First-principles data

compound	symmetry	theory	remark	highest phonon wavenumber at q = 0 (without LO–TO splitting) [cm^-1]
CdSiNSb	P3m1	SevenNet-0 (machine-learned potential)	without LO-TO splitting	787